Simulation summary

1. B1 uranium monoarsenide: HISS near-Fermi-level density of states (DOS, window half-width ≈ 0.2 eV) 0.144 states/eV per atom, spin polarisation near the Fermi level 59.73 %, largest atomic spin magnetic moment 2.737 Bohr magnetons; vs lab value: ordered moment = 1.9 μB (NaCl type, for U, type f1 magnetic phase, neutron diffraction)
2. TiTe3Se (space group Ama2): DFT-PBEsol near-Fermi-level density of states (DOS, window half-width ≈ 0.2 eV) 0.315 states/eV per atom, VRH shear modulus G 22.32 GPa, aggregate Young's modulus Y (VRH) 55.67 GPa, VRH Poisson's ratio 0.247, longitudinal sound velocity vl (polycrystalline) 3.200 km/s, aggregate shear-wave velocity VS 1.855 km/s
3. FeAu8 (space group I4/mmm): DFT-r2SCAN near-Fermi-level density of states (DOS, window half-width ≈ 0.2 eV) 0.470 states/eV per atom, spin polarisation near the Fermi level -45.40 %, largest atomic spin magnetic moment 3.233 Bohr magnetons
4. Y4HfRh5 (space group P4/mmm), uniaxial [001] strain of +0.5%: DFT-PBEsol near-Fermi-level density of states (DOS, window half-width ≈ 0.2 eV) 0.488 states/eV per atom
5. Rh3CuAl4 (space group Pmmm): DFT (LDA) near-Fermi-level density of states (DOS, window half-width ≈ 0.2 eV) 0.389 states/eV per atom
6. PtIr2Si2 (space group P-3m1): DFT-r2SCAN near-Fermi-level density of states (DOS, window half-width ≈ 0.2 eV) 0.461 states/eV per atom
7. MgNi2Zn3Si2 (space group P3m1): DFT-r2SCAN near-Fermi-level density of states (DOS, window half-width ≈ 0.2 eV) 0.308 states/eV per atom
8. Zr3W2 (space group I4/mmm), uniaxial [001] strain of +0.8%: r²SCAN+SOC near-Fermi-level density of states (DOS, window half-width ≈ 0.2 eV) 1.426 states/eV per atom, E_strained − E_unstrained 0.208 meV/atom, stress along the uniaxial loading direction (positive for tension) 0.589 GPa
9. GdCdGa (space group P6_3/mmc): PBEsol+SOC near-Fermi-level density of states (DOS, window half-width ≈ 0.2 eV) 0.639 states/eV per atom, largest atomic spin magnetic moment 6.856 Bohr magnetons, maximum absolute local orbital moment 0.064 Bohr magnetons
10. PbMoF6 (space group R-3m): DFT-r2SCAN near-Fermi-level density of states (DOS, window half-width ≈ 0.2 eV) 0.918 states/eV per atom, spin polarisation near the Fermi level 100 %, largest atomic spin magnetic moment 1.747 Bohr magnetons
11. Ru5Al3 (space group Cmmm), on the lattice of Ni5Al3: DFT-r2SCAN near-Fermi-level density of states (DOS, window half-width ≈ 0.2 eV) 1.006 states/eV per atom
12. Hf2PdAs4 (space group P-4m2), strained +2.25% in shear between [110] and [001]: TPSS near-Fermi-level density of states (DOS, window half-width ≈ 0.2 eV) 0.350 states/eV per atom
13. Mg2TaO3 (space group P-3m1): DFT-PBEsol near-Fermi-level density of states (DOS, window half-width ≈ 0.2 eV) 0.147 states/eV per atom
14. Sc3BiS2 (space group Immm): DFT (LDA) near-Fermi-level density of states (DOS, window half-width ≈ 0.2 eV) 0.519 states/eV per atom
15. TaHf2Cr4Mo (space group Pmmm): DFT-HSE06 near-Fermi-level density of states (DOS, window half-width ≈ 0.2 eV) 0.769 states/eV per atom
16. HoAs2O4Cl (space group P4/mmm): DFT-PBEsol near-Fermi-level density of states (DOS, window half-width ≈ 0.2 eV) 0.706 states/eV per atom, spin polarisation near the Fermi level -98.38 %, largest atomic spin magnetic moment 3.849 Bohr magnetons
17. Ni (nickel) (space group Pm-3n): DFT-PBEsol near-Fermi-level density of states (DOS, window half-width ≈ 0.2 eV) 2.052 states/eV per atom, spin polarisation near the Fermi level -78.76 %, largest atomic spin magnetic moment 0.580 Bohr magnetons; vs lab value: Ni (fcc, Fm-3m): ordered moment = 0.6 μB (for Ni, 0 K, neutron diffraction)
18. Sr2Pd3CuBi4 (space group P-4m2): optB86b-vdW near-Fermi-level density of states (DOS, window half-width ≈ 0.2 eV) 0.451 states/eV per atom
19. Mo4AlGeC2 (space group P-6m2), (10-10) plane strained biaxially by -2.4%: DFT-HSE06 near-Fermi-level density of states (DOS, window half-width ≈ 0.2 eV) 0.419 states/eV per atom, E_strained − E_unstrained 20.56 meV/atom, half-trace of the in-plane stress tensor (compression negative) -10.82 GPa
20. La3InO (space group Pm-3m), cell parameters taken from Gd3InO: DFT-PBEsol near-Fermi-level density of states (DOS, window half-width ≈ 0.2 eV) 0.568 states/eV per atom
21. CdCu8 (space group I4/mmm): DFT-HSE06 near-Fermi-level density of states (DOS, window half-width ≈ 0.2 eV) 0.240 states/eV per atom
22. Au3In4Sn (space group P4mm): DFT (LDA) near-Fermi-level density of states (DOS, window half-width ≈ 0.2 eV) 0.344 states/eV per atom
23. GdPd3B (space group Pm-3m): DFT-HSE06 near-Fermi-level density of states (DOS, window half-width ≈ 0.2 eV) 0.517 states/eV per atom, spin polarisation near the Fermi level -3.48 %
24. AgZnIn2 (space group R-3m): DFT-HSE06 (remark: doubtful: the k-mesh, or the interpolation on it, may be too coarse) near-Fermi-level density of states (DOS, window half-width ≈ 0.2 eV) 0.258 states/eV per atom, mean carrier speed at the Fermi energy 10.49 10⁵ m/s